Calculated properties

compound, symmetry, system, theory, remark, result
tetragonal Nd3Lu4Mg13, "P4/mmm, tetragonal", -, r²SCAN, -, mean atomic volume 25.6 Å³ per atom
tetragonal NbGeAs(001), "P4/nmm, tetragonal", -, r²SCAN, -, work function Φ 5.21 eV
HfCl4, P2/c, -, HSE06, -, theoretical direct band gap 5.23 eV
tetragonal ZrNbSn, "I4/mmm, tetragonal", -, r²SCAN, -, net magnetic moment μ 0.00 μ_B/atom
triclinic Cs4LiSiO4(010), "P-1, triclinic", -, PBE, -, work function Φ 1.66 eV
Ir on 2-plane AlP on GaP(110), -, -, PBEsol, -, log10 of the midgap density of states 13.39 per eV and cm²; work of separation W_sep 2.29 J m-2; FLP factor S 0.14
rhombohedral barium zirconium borate, "R-3, rhombohedral", -, r²SCAN, -, self-trapping energy EST of a hole 0.75 eV; depth of the in-gap state of the self-trapped hole 2.02 eV
HfGeO4, I41/a, -, r²SCAN+rVV10, -, volumetric mass density 8.50 g/cm3; decomposition energy (negative if stable) -20 meV atom⁻¹; cohesive energy per atom 6.59 eV atom⁻¹
⅔ N + ⅓ Cl on diamond (111) at +1.5% strain, -, -, our DFT code (r²SCAN), -, IE 6.82 eV; surface electron affinity 2.54 eV
orthorhombic Lu2NiIn, "Cmcm, orthorhombic", -, r²SCAN, -, formation energy -0.47 eV atom⁻¹
orthorhombic AcInSi, "Imma, orthorhombic", -, r²SCAN, -, formation energy -0.62 eV atom⁻¹
RaSeS, P4/mmm, -, r²SCAN+rVV10, -, volumetric mass density 5.83 g/cm3; decomposition energy (negative if stable) 71 meV atom⁻¹; cohesive energy per atom 4.00 eV atom⁻¹
hexagonal Li2Pd, "P6/mmm, hexagonal", -, r²SCAN, -, volumetric mass density 4.82 g/cm3; decomposition energy (negative if stable) -30 meV atom⁻¹; cohesive energy per atom 2.76 eV atom⁻¹; density of states at the Fermi level 0.23 per eV per atom
"4H-SiC, doped with 10^20.3 cm⁻³ Al, grown at 2200 °C with anion share 1", -, -, VASP (PBEsol with hybrid band edges), -, common logarithm of the number of holes per cubic centimeter 17.96; base-10 logarithm of the equilibrium solubility in cm⁻³ 20.36; dopant chemical potential relative to saturation -0.0450 eV
trigonal K2Ca2Si2O7, "P-31m, trigonal", -, r²SCAN, -, mean atomic volume 13.4 Å³ per atom
barylite-1O (BaBe2Si2O7), -, "ion: Cu, by: interstitial, directions: 1", "r²SCAN (on a learned potential's structures, which DFT didn't relax again where its forces were small, with any size correction from that potential's own relaxations)", -, Cu interstitial migration energy Em 1.41 eV
"ZnTe–CdTe alloy (45% CdTe) with Li and S doping concentrations of 10^20.3 and 10^19.5 cm⁻³, respectively, grown at 1000 °C with anion share 0.85", -, -, our DFT code (r²SCAN), -, common logarithm of the number of holes per cubic centimeter 20.14; log₁₀ of the charge carried by compensating defects in e per cm³ 19.1; base-10 logarithm of the equilibrium solubility in cm⁻³ 20.97; dopant chemical potential relative to saturation -0.132 eV
hexagonal NdPdSb(10-12), "P63/mmc, hexagonal", -, r²SCAN, -, surface energy σ 0.89 J m-2
monoclinic Rb2AgSbCl6, "P21/c, monoclinic", -, r²SCAN+rVV10, -, volumetric mass density 3.59 g/cm3; decomposition energy (negative if stable) 17 meV atom⁻¹; cohesive energy per atom 3.07 eV atom⁻¹
rhombohedral KCu4Sn2, "R-3m, rhombohedral", -, r²SCAN, -, net magnetic moment μ 0.00 μ_B/atom
rosiaite-type manganese antimonate, -, -, r²SCAN+U, -, formation energy -1.76 eV atom⁻¹
tetragonal La2InGe2(110), "P4/mbm, tetragonal", -, PBE, -, surface energy σ 0.81 J m-2
orthorhombic UAl3Si(010), "Cmmm, orthorhombic", -, RPBE, "on (010), nearest to Al", "activation barrier Ea for dissociating gaseous H2O on the surface, calculated with the RPBE functional 0.25 eV; dissociation barrier of adsorbed H2O (RPBE) 0.49 eV; DFT-RPBE transition state energy for dissociative chemisorption of H2O 0.25 eV; RPBE energy of H2O fragments coadsorbed on neighboring sites -1.32 eV"
monoclinic TlInO2Br2, "P2/c, monoclinic", -, G0W0 from r²SCAN, -, theoretical electronic energy gap Eg in the G0W0 approximation 2.63 eV
Ti2GaC MAX phase, P63/mmc, -, PBEsol, -, net magnetic moment μ 0.00 μ_B/atom
monoclinic Ba2Ni2Ga3Al, "Cm, monoclinic", -, r²SCAN, -, formation energy -0.46 eV atom⁻¹
AlPO4 with the CAN topology at 352 K and 3.6 bar, -, CF4 alone, our DFT code (PBE-D4), -, isosteric heat of adsorption (Qst) 35.4 kJ mol⁻¹; intracrystalline diffusion barrier 0.157 RT; log10 KH (KH in mmol/g/bar) 1.02
three-coordinated O vacancy next to Sn and Nb dopants in the polar phase of HfO2 (Δμ(O) = −2 eV), -, -, "Our DFT code (r²SCAN, Freysoldt)", -, first-electron trap depth 3.05 eV; optical depth of the first trapped electron 4.44 eV; E_bind -0.0113 eV
"InSe: monolayer InSe with 1 Au and 2 O added, and 1 Se removed, structure 1f8083", -, -, r²SCAN, -, E − E_start -3.00 eV
monoclinic CsLiF2, "C2/c, monoclinic", -, r²SCAN, -, volumetric mass density 4.17 g/cm3; decomposition energy (negative if stable) -5 meV atom⁻¹; cohesive energy per atom 4.02 eV atom⁻¹
"GaAs, doped with 10^18.5 cm⁻³ Mg, grown at 600 °C with anion share 0.5", -, -, our DFT code (r²SCAN), -, common logarithm of the number of holes per cubic centimeter 18.50; base-10 logarithm of the equilibrium solubility in cm⁻³ 18.87; dopant chemical potential relative to saturation -0.128 eV
"AlN defect structure 983229 (atoms added: 1 C, atoms removed: 1 Al and 2 N, charge: +1)", -, -, our DFT code (PBEsol), -, E − E_start -2.30 eV